First-principles data

HSE06+BSE predicts that Zn3Se2Te [I-4m2] has an optical transition energy (median) of 4.805 eV.
HSE06+BSE predicts that Na2LiAg3C6 [R32] has an optical transition energy (median) of 5.195 eV.
PBEsol predicts that CaSn2Te3 [P-3m1] has an optical transition energy (median) of 2.417 eV.
HSE06 gives LiBi2NbO6 [R3] (R3 order with 67% unlike pairs) (remark: doubtful: a label or description may not fit the structure that was computed) an optical transition energy (median) of 6.726 eV.